First-principles data

AlCoLa in C2/m | PBEsol+DMFT | largest screened d-shell local moment in the paramagnetic phase: 0.157 Bohr magnetons | maximum short-time (τ = 0) d-shell moment: 1.403 Bohr magnetons | effective mass enhancement: 1.240
MnRu2Nb in Fm-3m | PBEsol+DMFT | largest screened d-shell local moment in the paramagnetic phase: 3.725 Bohr magnetons | maximum short-time (τ = 0) d-shell moment: 3.870 Bohr magnetons